RPBE ΔSCF on r2SCAN+rVV10 geometries gives a C atom (in C6H18N3Si; bonded to 3 H and N; 3.3 Å above the adsorbate-free surface's top heavy atom) of reacted SiH(NMe2)3 (split into C6H18N3Si (on Pd) and H (on Pd)) on pristine palladium (111) substrate (adsorption density 0.95 nm⁻²) (remark: not checked against measurements; other products may be lower) a chemical shift ΔEb of the C 1s core level, vacuum-referenced by adding the adsorbate-free surface's work function, relative to C bound to 3 H and N in an isolated HSi(NMe2)3 molecule of -0.74 eV.
r2SCAN-D4//ωB97X-D3(BJ) predicts that the protolytic elimination of HCl from SiCl3OCH3 + CH3OH to form SiCl2(OCH3)2 in the gas phase has a ΔH_rxn at 298 K of -27.3 kJ/mol.
rev-vdW-DF2 gives an ordered monolayer of the thiol C6H6S (R-SH → RS* + ½ H2, R = phenyl) on pristine (0001) facet of Re (remark: not checked against measurements; a small difference, which magnifies errors; at one density or more, a ring has leant over, and binds through its carbons) a grafting energy per additional molecule between grafting densities of 3.81 and 4.36 nm⁻² (negative = favourable) of -0.2 eV.
r²SCAN gives cleavage on the (110) plane of AlP [F-43m] (remark: this method missed its lab check; leaves out plastic flow and lattice trapping) a lowest mode-I Griffith critical stress intensity KG among all crack-front directions of 0.52 MPa m^0.5 and a Griffith fracture toughness K_Ic (max. over crack front orientations) of 0.56 MPa m^0.5.
ωB97M-V//ωB97X-D3(BJ) gives the gas-phase dissociative ionization e⁻ + GeMe3(NiPr2) → GeMe2(NiPr2)⁺ + CH3 + 2 e⁻ (remark: not checked against measurements) a thermochemical threshold at 0 K of 8.76 eV.
transition-state theory with Eckart tunneling on ωB97M-V//ωB97X-D3(BJ) predicts that the gas-phase oxidative addition Ir(hfac)(CO) + CH4 → IrH(hfac)(CH3)(CO) (hfac: hexafluoroacetylacetonate) (remark: this method missed its lab check on rates; in ωB97M-V at 300 °C it's limited by collisions, so only an upper bound; overstated, as the saddle lies below the reactants; may be far slower at low pressure) has a log10 of the fraction of collisions leading to reaction at 100 °C (high-pressure limit) of 0.0, a log10 of the fraction of collisions leading to reaction at 200 °C (high-pressure limit) of 0.0, a log10 of the fraction of collisions leading to reaction at 300 °C (high-pressure limit) of 0.0 and a log10 of the fraction of collisions leading to reaction at 400 °C (high-pressure limit) of 0.0.
CCSD(T)//ωB97X-D3(BJ) predicts that the gas-phase ion-pair formation e⁻ + Fe(CO)3(OH2) → Fe(CO)2(OH2)⁻ (as loosely held pieces) + CO⁺ + e⁻ (remark: not checked against measurements; some of this molecule's thresholds have a large triples correction; spin-contaminated; a ground state's spin is unsure) has a thermochemical threshold at 0 K of 15.08 eV.
HISS predicts that Ti on Ga's site with added H near the interface of amorphous Al2O3 on β-Ga2O3(-201) (depth 2.3 Å in β-Ga2O3 (from interface 1)) (remark: one site in one model; one charge is only metastable; its depth differs with its charge; not checked against measurements) has a (+1/0) CTL referenced to the VBM of β-Ga2O3 of 6.05 eV.
r2SCAN+rVV10 predicts that a surface Hf atom (bonded to 6 O; 1.5 Å below the adsorbate-free surface's top heavy atom) beside the adsorbed product of the step O-H* + (O)2HfCl2* → (O)3HfCl* + HCl (earlier: HfCl4 binds at O-H and loses Cl as HCl, then the grafted group loses Cl as HCl to another O-H) on (001)-oriented monoclinic HfO2 after surface hydroxylation (7.6 × 10¹⁴ OH/cm² in bridging sites) (adsorption density 0.95 nm⁻²) (remark: the product may have lower forms) has a smallest bond length d(Hf–O) of 2.01 angstrom and a longest Hf-O bond distance of 2.30 angstrom.
HISS predicts that C on O's site in MgO [Fm-3m] (net spin 2 μB at charge +2 and 3 μB at charge +1) (remark: one charge is never the lowest (negative U); a lower electronic state was found; one vibration describes it poorly; from an extrapolated curve; such values missed their lab check) has a Huang–Rhys factor for lattice relaxation after the charge-state change +1 → +2, evaluated in charge state +2 of 27.
HSE06 gives a Nb_Zr center in m-ZrO2 (charge -1, spin 1, about C1 symmetry, nucleus: O with 2 Zr at 2.01 to 2.09 Å and 1 Nb at 2.13 Å, 2.13 Å from the atom with the most spin) an a_iso(¹⁷O) of 3.32 MHz, a uniaxial hyperfine constant b of the oxygen-17 nucleus (A∥ = a + 2b) of 1.36 MHz, a ¹⁷O nuclear quadrupole coupling e²Qq/h of -1.40 MHz, an asymmetry parameter η of 0.39, a spin density integrated over the atom's Voronoi cell of 0.069 electrons and a s-orbital spin population in the atom's PAW sphere of -0.001 electrons.
PBE0-D3(BJ)/SMD//B3LYP-D4 gives Si-Si bond cleavage in SiH2(SiH3)-SiH3 (a cluster model of silicon) by F⁻ in aqueous solution (1 M etchant, 6 more waters treated explicitly, associative channel) (remark: this method missed its lab check; the change with temperature is unreliable) a log10 of the Eyring rate constant per bond (s⁻¹) at 80 °C and 1 M etchant of -4.6.
r²SCAN gives an excess carbon atom in a-Ru70Ta30 (in one cell, at the most stable site, with nearby atoms Ru 2.07, Ru 2.09, Ru 2.14, Ru 2.19, Ta 2.31, Ta 2.35, Ta 2.43 Å away) (remark: a learned potential made the glass) a vibrational frequency ν_min of C (lowest of 3 modes, fixed host) of 363 cm-1, a C vibrational frequency (host atoms fixed, middle of three modes) of 511 cm-1 and a frequency of the highest of three localized C vibrations with the host held fixed of 603 cm-1.
HSE06 on r2SCAN geometries predicts that an In atom (bonded to 5 O; 3.90 Å from the defect) at an O vacancy (charge +2; the missing O was bonded to 3 In; nearest metals In at 2.2 Å, In at 2.4 Å, In at 2.7 Å, Zn at 2.9 Å and In at 3.4 Å) in amorphous In-Zn oxide (In:Zn = 5:1) (remark: such values missed their lab check, which had only other elements; a learned potential made the glass) has a ¹¹⁵In C_Q of 222 MHz.
r²SCAN gives an Y atom inserted into amorphous MoN (relaxed from the largest voids, site-averaged) (remark: not checked against measurements; a learned potential made the glass; the glass settled further at some sites) a solution energy relative to bulk Y of -2.60 eV.
optB88-vdW//rev-vdW-DF2 gives atomic Al adsorbed on Al/Co-terminated CoAl(110) precovered with 14.3 Al per nm² (0.91 nm² surface supercell) (remark: the same calculation in rev-vdW-DF2 missed its lab check on clean surfaces) a formation energy with respect to Al(s) of 0.11 eV and an adsorption energy difference from the bare surface (positive if weaker) of 0.71 eV.
harmonic transition-state theory on optB88-vdW//rev-vdW-DF2 predicts that H transfer to the surface (SiH4* → SiH3* + H*) on the Si-terminated TaSi2(10-12) slab with a preadsorbed I layer of 6.5 atoms nm⁻² (1.53 nm² surface supercell) (remark: the same calculation in rev-vdW-DF2 missed its lab check on clean surfaces' barriers; the surface itself rearranges; the layer rearranges into a higher form than its reference, and a lower one may exist; an adsorbed state may be short-lived; the barrier may be far too high, as the path may not begin at the reactant's lowest pose; the search may have missed a lower arrangement of the layer; getting through the layer probably has a higher barrier) has a log10(k_rev/s⁻¹) at 300 °C, per site at unit coverages of 10.7.
GGA-PBEsol gives a single Co adatom on one layer of pseudomorphic Cu on Pt(111) (remark: the same calculation in r2SCAN+rVV10 missed its lab check on metal adatoms; it's partly embedded in the top layer; the added element's arrangement is assumed) an adatom adsorption energy, E_ads = E(slab+atom) − E(slab) − E(atom) of -3.721 eV.
DD-PBE0 on HSE06 geometries predicts that the C_O-Ga_Al complex in corundum (Al2O3) (charge 0, spin 1, about C1 symmetry, nucleus: Al with 5 O at 1.85 to 1.99 Å and 1 C at 1.94 Å, 1.94 Å from the atom with the most spin) has a ²⁷Al CQ of -9.40 MHz and a spin density integrated over the atom's Voronoi cell of 0.037 electrons.
r2SCAN+rVV10 gives the etch step (*Ge)(*GeH)(*Si)Si(OH) + HF(g) + HF(g) → (*Ge)(*GeH)(*Si)SiF + HF(g) + H2O(g) (HF replacing OH, with a second HF as the proton's relay) on Si0.5Ge0.5(100) terminated by Si(OH)–Ge(H) dimers, on alternate sides of the row (site with one Si atom initially bonded to one O (1.66 Å), one Si (2.37 Å) and two Ge (2.39, 2.46 Å), 1.22 nm² surface cell) (remark: one random arrangement of the alloy) a r(Si-F) at the TS, bond formed of 2.15 angstrom, a r(F-H) at the TS, bond formed of 1.11 angstrom, a r(O-H) at the TS, bond formed of 1.05 angstrom, a F-H distance at the transition state, a bond that the reaction breaks, shorter of two of 1.17 angstrom, a r‡(F-H), longer of two cleaved bonds of 1.41 angstrom and a Si-O separation at the saddle point (bond broken in the reaction) of 1.84 angstrom.
harmonic transition-state theory on rev-vdW-DF2 predicts that the reaction Ni(CH2CHCH2)(Cp)* → Ni(CH2CHCH2)* + (Cp)* on Al-terminated Ni2Al3(10-11) (remark: this method missed its lab check on barriers; DFT didn't follow the whole path) has a log₁₀ of the forward rate constant kf (s⁻¹) at 200 °C of 7.5, a log₁₀ of the forward rate constant kf (s⁻¹) at 300 °C of 8.4, a log₁₀ of the forward rate constant kf (s⁻¹) at 400 °C of 9.0, a log10(k_rev/s⁻¹) at 300 °C, per site at unit coverages of -16.2 and a log10 of the probability of reaction per surface impingement from the gas at 300 °C of 0.0.
ωB97M-V/SMD//B3LYP-D4 gives neutral W–O bond hydrolysis in WO2(OH)–OWO2OH (WO3 cluster model) in water (no added explicit water, 1 mol L⁻¹ etchant, hydrolytic cleavage path) (remark: this method missed its lab check; includes the metal's uptake of water; the metal may hold too few waters; forms with a further bridge, which can be much lower, were left out) a complexation free energy at 25 °C (reactant complex minus separated reactants) of -0.4 kJ/mol, an activation free energy ΔG‡ for breaking the W-O bond at 25 °C (referenced to infinitely separated reactants) of 25.0 kJ/mol and a ΔG of the product complex vs. separated reactants (25 °C) of 23.1 kJ/mol.
LAK on r2SCAN geometries gives an O atom (bonded to 3 In and 1 Zn; 3.22 Å from the defect) at interstitial H (charge +1; as a hydroxyl; nearest metals Ga at 2.5 Å, In at 2.7 Å, Ga at 2.9 Å, In at 3.1 Å and Zn at 3.1 Å) in a-InGaZnO4 (cooling rate 3 K/ps) (remark: such values missed their lab check; a learned potential made the glass) a ¹⁷O quadrupole coupling constant (C_Q) of -1.31 MHz.
r²SCAN predicts that Mg on Ga's site next to interstitial F in wurtzite GaN [P63mc] (charge 0, Cs symmetry, local vibrational mode: the 6th highest of 6, in a phonon gap) has a kinetic energy distribution (KED) fraction for one gallium atom 2.71 Å from the defect's magnesium of 0.02 and an angle between the c axis and the displacement of the defect Mg atom of 83 °.
r2SCAN molecular dynamics predicts that a recoiling Te atom in Sb2Te3 (tetradymite structure, PKA bonded to 6 Sb, 140-atom supercell at 0 K, r2SCAN+rVV10 lattice constants, recoil direction [0.61 -1 0.39 -0.08], 37° off the nearest bond direction, impact parameter 1.6 Å to the Te atom 4.0 Å ahead, single trajectory at a PKA energy of 20.6 eV) has an E_kin of the PKA at 78.21 fs of 3.84 eV, an E_kin of the PKA at 117.59 fs of 0.23 eV, an E_kin of the PKA at 179.64 fs of 0.42 eV, an E_kin of the PKA at 262.14 fs of 0.60 eV, an E_kin of the PKA at 397.14 fs of 0.15 eV and an E_kin of the PKA at 592.14 fs of 0.85 eV.
PBEsol on r2SCAN geometries gives a single Mo impurity atom in amorphous BN with sp² bonding (charge +3, Fermi level at the gap centre, ⟨lowest-energy site⟩ averaged over the simulation cells) (remark: not checked against measurements; the glass is a bond-switching model; the guest binds to a flaw of the glass in some cells; the glass settled further in some cells; this method may prefer other sites) a solution energy relative to bulk Mo of 5.35 eV and an incorporation energy relative to an isolated Mo atom of -1.77 eV.
r2SCAN ΔSCF on r2SCAN+rVV10 geometries gives a surface Mo atom (bonded to 10 Mo, and to N of the adsorbate; 0.1 Å above the adsorbate-free surface's top heavy atom) beside intact adsorbed MeNH2 on pristine molybdenum (110) substrate (adsorption density 0.89 nm⁻²) (remark: its lab check passed, but had no case like this) a Mo 3d5/2 binding energy (referenced to the Fermi level, calibrated to one measured line) of 227.85 eV, a Mo 3d5/2 binding energy shift relative to the substrate peak of -0.04 eV, an initial-state contribution to the Mo 3d5/2 core-level shift relative to the substrate peak of 0.10 eV and a final-state contribution to the Mo 3d5/2 core-level shift relative to the substrate peak of -0.14 eV.
r2SCAN on HSE06 geometries gives a P_In center in InP (charge +1, spin 1/2, about C3v symmetry, nucleus: P with 4 P at 2.28 to 2.61 Å, part of the defect, 2.61 Å from the atom with the most spin) (remark: its structure isn't quite that of the measured centre) a spin density integrated over the atom's Voronoi cell of 0.158 electrons.
rev-vdW-DF2 predicts that Ti(CH2)(CH3)Cp2 adsorbed on Si/Ti-terminated Ti5Si3(0001) (remark: a bond is so stretched that an adsorbate may be little more than its pieces; the program warned about an electronic state; an adsorbate's ring lies on the surface, and has nearly left its metal) has a sum of net atomic Bader charges over the adsorbate of -2.38 e, a ΔΦ (after minus before adsorption) at one adsorbate per 1.44 nm² of -0.59 eV and a largest harmonic frequency of the adsorbed species of 3152 cm-1.
DD-r2SCAN gives a Sn_Zn center in ZnTe (total magnetization (μB): 1 for q = +1, 0 for q = 0) (remark: such barriers missed their lab check, and real ones can be far lower) a height of the crossing point above the initial-state minimum in the configuration coordinate diagram, electron capture at q = +1 of 1.04 eV, a Marcus barrier for conduction-band electron capture by the +1 charge state of 1.05 eV, a hole capture barrier Eb (classical, CCD, initial charge state q = 0) of 1.04 eV and a Marcus barrier for hole capture in charge state 0 of 0.72 eV.
HSE06 gives the F_O-Zr_La complex in A-type La2O3 (charge -1, spin 1/2, on the O site with 6 La at a mean 2.73 Å, about C1 symmetry, nucleus: La with 6 O at 2.35 to 2.93 Å and 1 F at 2.77 Å, with the most spin) (remark: the cell is far too small for this state; the isotropic part lacks core polarization) a principal ¹³⁹La hyperfine coupling of smallest magnitude of 23.0 MHz, a ¹³⁹La A-tensor principal component (intermediate in magnitude) of 23.5 MHz and a largest-magnitude principal value of the ¹³⁹La hyperfine tensor of 47.9 MHz.
HISS predicts that a Si dangling bond (backed by two Si and one O) with added OH near the interface of SiO2 on Si0.75Ge0.25(001) strained to Si (Si0.75Ge0.25 side of interface 2, d = 0.8 Å) (remark: one site in one model; shallow levels aren't counted; a lower structure may be missing) has a defect charge q stable over the whole Si0.75Ge0.25 bandgap of 0.00 e.